Within DFT (PBE), a (1 1 0) slab of TiPtSi [F-43m] (4.2-Å-thick slab) is found to have a surface energy per unit area of 1.95 J m-2. Within r2SCAN meta-GGA, ordered Sn0.5Ge0.5Se [Cmc2_1] is found to have a V/N of 26.1 Å3/atom. Within SevenNet-0 (machine-learned potential), β-HgS [F-43m] is found to have a formation enthalpy of -0.13 eV/atom. Experiment gives it a formation enthalpy of -53.56 kJ/mol, or -0.2776 eV/atom (black, 298 K). Within DFT (PBE), a neutral vacant Ge site in ordered ZrGe0.5Si0.5S [P-4m2] (supercell size: 24 atoms, reference: pure elements) (remark: doubtful: it includes the strain energy of another functional's geometry) is found to have a defect formation energy of 1.70 eV. Within DFT-LDA, a freestanding sheet of YBr [P-3m1] (2L) is found to have a work function φ of 4.74 eV. Within DFT (PBE), a (0 0 1) slab of TiGeSi [C2/c] (6.5-Å-thick slab) is found to have a work function φ of 3.94 eV. Within HSE06@PBE, a freestanding sheet of As2Te3 [C2/m] (1L nanosheet) is found to have an ionization potential of 4.98 eV. LaB6 [Pm-3m] was studied in DFT (PBE) (remark: doubtful), where its electronic DOS in a window of about ±0.4 eV centered on the Fermi energy equals 0.135 states/eV per atom. A (0 1 0) slab of WGeSi [Cmmm] (8.1-Å-thick slab) was studied in DFT (PBE), where its work function φ equals 4.37 eV. The (11-20) surface of hexagonal Li3P [P63/mmc] (10.6 Å film) was studied in r2SCAN meta-GGA, where its CBM depth below vacuum equals 3.01 eV. C-site O in NbMoCN [P3m1] (dopant: O, 25%) was studied in DFT (PBE), where its a-axis length equals 2.971 angstrom, its lattice parameter c equals 5.537 angstrom, its average distance from the impurity site to the 6 nearest atoms equals 2.238 angstrom and its relative change in volume per atom equals 0.572 %. Within r2SCAN meta-GGA, a (11-20) slab of delafossite AgAlO2 [R-3m] (8.7-Å-thick slab) is found to have an ionization potential of 5.43 eV.